According to r²SCAN+rVV10//rev-vdW-DF2, the elementary step BH2OH* + * → BHOH* + H* on Mo(321) (remark: not checked against measurements) has a ΔE_rxn (species adsorbed separately) of -0.66 eV.
According to optB88-vdW//rev-vdW-DF2, the reaction RuO2* → RuO* + O* on Ru(0001) precovered with 3.9 CO per nm² (1.02 nm² cell) (remark: this method puts whole depositions too far uphill) has a ΔE_rxn (species adsorbed separately) of -0.46 eV.
At the rev-vdW-DF2//r²SCAN+rVV10 level, the reaction [C11H19O2]* + Mo(CO)6 → [C11H19O2]Mo(CO)5* + CO at a full inhibitor layer of 2,2,6,6-tetramethyl-3,5-heptanedione (enol) (bound by Hthd + OH* → C11H19O2* + H2O; 1.4 per nm²) on amorphous SiO2 with 4.1 OH per 100 Å² of surface (1.45 nm² surface unit cell) (remark: not checked against measurements; one patch of a glass that a learned potential made; the reference layer relaxed to a lower form; the slab has a lower form) shows an energy change of reaction from isolated reactants to adsorbed products of 0.99 eV and a net reaction energy with reactants and products at infinite separation of 1.14 eV.
At the optB88-vdW//r²SCAN+rVV10 level, the reaction MoO2Cl2 → MoO2Cl* + Cl* at a full inhibitor layer of (dimethylamino)trimethylsilane (bound by SiMe3(NMe2) → SiC3H9* + C2H6N*; 1.3 per nm²), less one molecule per cell, on bare C54-TiSi2(001) (1.57 nm² cell) (remark: not checked against measurements; its electronic state is in doubt; the slab has a lower form) shows an energy change of reaction from isolated reactants to adsorbed products of -4.88 eV.
At the rev-vdW-DF2//r²SCAN+rVV10 level, the reaction Ru(tmm)(CO)3 → Ru(tmm)(CO)2* + CO* (Ru(tmm)(CO)3 = tricarbonyl(trimethylenemethane)ruthenium) at a full inhibitor layer of butanethiol (bound by BuSH → C4H9* + S* + ½ H2; 2.7 per nm²), less one molecule per cell, on bare tungsten(110) (1.48 nm² surface unit cell) (remark: not checked against measurements; the inhibitors move aside, over an unknown barrier) shows an energy change of reaction from isolated reactants to adsorbed products of -3.31 eV.
According to RPBE//rev-vdW-DF2, the reaction Mo(N(CH3)2)4* → Mo(CH3NCH2)(N(CH3)2)3* + H* on Si-terminated hexagonal MoSi2(10-11) (remark: this method puts whole depositions too far uphill) has a ΔE_rxn (species adsorbed separately) of -0.34 eV.
According to ωB97M-V//r²SCAN+rVV10, the etch step *Al + *OH + HBr(g) → *Al-Br + H2O(g) (HBr turning OH into H2O) on amorphous Al2O3 slab with an areal density of 7.2 OH per nm² (surface unit cell of 1.11 nm²) (remark: not checked against measurements; one patch of a glass that a learned potential made; other bonds change too; the surface is metastable, as it has a lower form) has a reaction energy ΔE = E(separated products) − E(separated reactants) of -0.25 eV and a ΔE from separated reactants to adsorbed products, prior to desorption of -0.73 eV.
According to optB88-vdW//rev-vdW-DF2, cyclo[CCHCHCHCH]_ad → CHCHCHCCH_ad on the (111) surface of Cu (remark: not checked against measurements) has a ΔE_rxn (species adsorbed separately) of 0.81 eV.
According to optB88-vdW//rev-vdW-DF2, the surface reaction Ir(CH2CHCH2)(CO)3(ads) + O(ads) → Ir(CO)3(ads) + CH2CH(CH2)O(ads) on Ir(211) (remark: this method puts whole depositions too far uphill) has a ΔE_rxn (species adsorbed separately) of -1.01 eV.
According to rev-vdW-DF2//r²SCAN+rVV10, the reaction N-H* + Mo(NMe2)4 → N-Mo(NMe2)3* + HNMe2 (Mo(NMe2)4 = tetrakis(dimethylamido)molybdenum) at a full inhibitor layer of acetylacetone (enol) (bound by Hacac + NH2* → C5H7O2* + NH3; 3.4 per nm²), less one molecule per cell, on a-Si3N4 slab terminated by NH2 (4.3 nm⁻²) and NH (4.3 nm⁻²) (1.16 nm² surface unit cell) (remark: not checked against measurements; its edge-sharing tetrahedra may be unusually reactive; its electronic state is in doubt; one patch of a glass that a learned potential made; the slab has a lower form) has an energy change of reaction from isolated reactants to adsorbed products of 1.77 eV.
According to optB88-vdW//r²SCAN+rVV10, the reaction WF6 → WF5* + F* at a full inhibitor layer of acetylacetone (enol) (bound by Hacac → C5H7O2* + ½ H2; 3.4 per nm²) on bare TiN(100) (1.78 nm² cell) (remark: not checked against measurements; a product has no bond to the surface, and might desorb; its electronic state is in doubt) has an energy change of reaction from isolated reactants to adsorbed products of -0.63 eV.
According to rev-vdW-DF2//r²SCAN+rVV10, the reaction Te (adatom) + Si (top layer) → Te (top layer) + Si (adatom) (an adatom's exchange into the top layer) on clean strained Si(001)-(2×1), ε_∥ = −1.5% (surface cell area 2.29 nm²) (remark: not checked against measurements) has a reaction energy (ΔE_rxn) of 0.60 eV.
According to rev-vdW-DF2, hfac* + HCOOH* → Hhfac* + HCOO* on Rh(211) (Hhfac: hexafluoroacetylacetone (enol), hfac: hexafluoroacetylacetonate) (remark: not checked against measurements) has a ΔE_rxn (species adsorbed separately) of -0.68 eV.